Task: estimate the harmonic transition-state theory on RPBE//rev-vdW-DF2 result for scission of surface-bound Mo(CH2CHCH2)(CO) into surface-bound Mo(CO) and CH2CHCH2 on Mo(321).
Answer: base-10 logarithm of the forward reaction rate constant in s⁻¹ at 200 °C 4.7, base-10 logarithm of the forward reaction rate constant in s⁻¹ at 300 °C 6.0, base-10 logarithm of the forward reaction rate constant in s⁻¹ at 400 °C 7.0 and log10 of the backward rate constant in site⁻¹ s⁻¹ at 300 °C and unit coverages 7.3

Task: estimate the harmonic transition-state theory on RPBE//rev-vdW-DF2 result for CH3C(C)O(ads) → CH3CO(ads) + C(ads) on Ru(0001).
Answer: base-10 logarithm of the forward reaction rate constant in s⁻¹ at 200 °C 7.6, base-10 logarithm of the forward reaction rate constant in s⁻¹ at 300 °C 8.5, base-10 logarithm of the forward reaction rate constant in s⁻¹ at 400 °C 9.1 and log10 of the backward rate constant in site⁻¹ s⁻¹ at 300 °C and unit coverages 6.5

Q: What does harmonic transition-state theory on rev-vdW-DF2 give for the reaction Al(iPr-amd)(C2H5)2* → Al(iPr-amd)(C2H5)* + C2H5* on Al/Co-terminated CoAl(110) (iPr-amd: N,N'-diisopropylacetamidinate) (remark: this method missed its lab check on barriers; the saddle has no imaginary mode on a rigid slab)?
A: The base-10 logarithm of the forward reaction rate constant in s⁻¹ at 200 °C is 8.7, the base-10 logarithm of the forward reaction rate constant in s⁻¹ at 300 °C is 9.2, the base-10 logarithm of the forward reaction rate constant in s⁻¹ at 400 °C is 9.5, the log10 of the backward rate constant in site⁻¹ s⁻¹ at 300 °C and unit coverages is 1.0 and the log10 of the fraction of gas-phase collisions with the surface that lead to reaction at 300 °C is -0.2.

Q: What does harmonic transition-state theory on RPBE//rev-vdW-DF2 give for MoO(OH)Br2* dissociation to MoOBr2* + OH* on Mo3Si(110)-Si?
A: The base-10 logarithm of the forward reaction rate constant in s⁻¹ at 200 °C is 10.6, the base-10 logarithm of the forward reaction rate constant in s⁻¹ at 300 °C is 11.1, the base-10 logarithm of the forward reaction rate constant in s⁻¹ at 400 °C is 11.4 and the log10 of the backward rate constant in site⁻¹ s⁻¹ at 300 °C and unit coverages is 7.9.

Task: estimate the harmonic transition-state theory on RPBE//rev-vdW-DF2 result for scission of surface-bound CH3C(O)NC into surface-bound CH3CO and CN on Cu(111).
Answer: base-10 logarithm of the forward reaction rate constant in s⁻¹ at 200 °C -2.0, base-10 logarithm of the forward reaction rate constant in s⁻¹ at 300 °C 0.6, base-10 logarithm of the forward reaction rate constant in s⁻¹ at 400 °C 2.5 and log10 of the backward rate constant in site⁻¹ s⁻¹ at 300 °C and unit coverages 2.7

Task: estimate the harmonic transition-state theory on rev-vdW-DF2 result for N–O bond cleavage in adsorbed NO on Rh(211), leaving N* and O* (remark: this method missed its lab check on barriers).
Answer: base-10 logarithm of the forward reaction rate constant in s⁻¹ at 200 °C 6.4, base-10 logarithm of the forward reaction rate constant in s⁻¹ at 300 °C 7.4, base-10 logarithm of the forward reaction rate constant in s⁻¹ at 400 °C 8.1 and log10 of the backward rate constant in site⁻¹ s⁻¹ at 300 °C and unit coverages -1.2

Q: What does harmonic transition-state theory on RPBE//rev-vdW-DF2 give for the reaction Ir(hfac)(CO)2* + O* → Ir(CF3C(O)CC(CF3)O)(CO)2* + OH* on Ir(211) (hfac: hexafluoroacetylacetonate)?
A: The log₁₀(k1/s⁻¹), forward step, per site with θ = 1 for each adsorbed reactant, T = 200 °C is -7.7, the log₁₀(k1/s⁻¹), forward step, per site with θ = 1 for each adsorbed reactant, T = 300 °C is -4.1, the log₁₀(k1/s⁻¹), forward step, per site with θ = 1 for each adsorbed reactant, T = 400 °C is -1.5 and the log10 of the backward rate constant in site⁻¹ s⁻¹ at 300 °C and unit coverages is -3.1.

Task: estimate the harmonic transition-state theory on RPBE//rev-vdW-DF2 result for loss of one Cl atom from adsorbed CH3Cl to the surface, forming CH3* and Cl*, on Al-terminated RuAl(100).
Answer: base-10 logarithm of the forward reaction rate constant in s⁻¹ at 200 °C 10.4, base-10 logarithm of the forward reaction rate constant in s⁻¹ at 300 °C 10.9, base-10 logarithm of the forward reaction rate constant in s⁻¹ at 400 °C 11.2, log10 of the backward rate constant in site⁻¹ s⁻¹ at 300 °C and unit coverages -10.1 and log10 of the fraction of gas-phase collisions with the surface that lead to reaction at 300 °C -4.4

Q: What does harmonic transition-state theory on r²SCAN+rVV10//rev-vdW-DF2 give for the decomposition of chemisorbed or physisorbed AlCl3I to surface-bound AlCl2I and Cl on Al/Sc-terminated Al3Sc(111) (remark: the same calculation in rev-vdW-DF2 missed its lab check on barriers)?
A: The base-10 logarithm of the forward reaction rate constant in s⁻¹ at 200 °C is 10.3, the base-10 logarithm of the forward reaction rate constant in s⁻¹ at 300 °C is 10.7, the base-10 logarithm of the forward reaction rate constant in s⁻¹ at 400 °C is 10.9 and the log10 of the backward rate constant in site⁻¹ s⁻¹ at 300 °C and unit coverages is 3.5.

Task: estimate the harmonic transition-state theory on optB88-vdW//rev-vdW-DF2 result for the reaction Al(N(CH3)2)3* → Al(N(CH3)2)2* + N(CH3)2* on Al-terminated θ-CuAl2(001) (remark: the same calculation in rev-vdW-DF2 missed its lab check on barriers).
Answer: base-10 logarithm of the forward reaction rate constant in s⁻¹ at 200 °C 4.7, base-10 logarithm of the forward reaction rate constant in s⁻¹ at 300 °C 6.2, base-10 logarithm of the forward reaction rate constant in s⁻¹ at 400 °C 7.3, log10 of the backward rate constant in site⁻¹ s⁻¹ at 300 °C and unit coverages 6.6 and log10 of the fraction of gas-phase collisions with the surface that lead to reaction at 300 °C 0.0

Q: What does harmonic transition-state theory on r²SCAN+rVV10//rev-vdW-DF2 give for CHCHCHC* → CHCHC* + CH* on HfSi(210) (Si-term., b < c < a) (remark: the same calculation in rev-vdW-DF2 missed its lab check on barriers)?
A: The base-10 logarithm of the forward reaction rate constant in s⁻¹ at 200 °C is -1.5, the base-10 logarithm of the forward reaction rate constant in s⁻¹ at 300 °C is 1.1, the base-10 logarithm of the forward reaction rate constant in s⁻¹ at 400 °C is 2.9 and the log10 of the backward rate constant in site⁻¹ s⁻¹ at 300 °C and unit coverages is 2.1.

Task: estimate the harmonic transition-state theory on rev-vdW-DF2 result for the reaction SiH3SiH* → SiH3* + SiH* on Ru/Si-terminated CsCl-type RuSi(110) (remark: this method missed its lab check on barriers; a bond is so stretched that an adsorbate may be little more than its pieces).
Answer: base-10 logarithm of the forward reaction rate constant in s⁻¹ at 200 °C 6.0, base-10 logarithm of the forward reaction rate constant in s⁻¹ at 300 °C 7.2 and base-10 logarithm of the forward reaction rate constant in s⁻¹ at 400 °C 8.1